According to r²SCAN+rVV10, ordered Rb<sub>0.25</sub>Na<sub>0.75</sub>PaS<sub>3</sub> in Im-3 has an electron band mass of 6.40 m₀.
At the r2SCAN meta-GGA level, Pd5SnBi in P4/mmm shows a n(Pd 4d) per atom summed over filled states of 9.4, an occupied Pd 4d band center relative to the Fermi level of -3.11 eV, a n(Sn 5s) per atom summed over filled states of 1.4, an occupied Sn 5s band center relative to the Fermi level of -8.17 eV, a n(Sn 5p) per atom summed over filled states of 2.5 and an occupied Sn 5p band center relative to the Fermi level of -4.38 eV.
At the r2SCAN meta-GGA level, CaAg<sub>10</sub>Zn<sub>2</sub> in Fmmm shows a shear modulus G of 24.9 GPa, an elastic modulus (E) of 68.2 GPa, a Poisson's ratio ν of 0.37, a D<sub>calc</sub> of 8.76 g/cm3, a bulk modulus of 89.1 GPa and an A^U of 0.72.
At the r2SCAN meta-GGA level, the 121Sb Mössbauer effect in Mn<sub>2</sub>PtSb<sub>6</sub> in P-31m shows a Sb IS vs. InSb of -0.79 mm/s, an antimony nuclear quadrupole coupling e²Qq of -7.48 mm/s, a V<sub>zz</sub>(Sb) of 17.1 ×10²¹ V/m² and an EFG asymmetry parameter η at the Sb site of 0.83.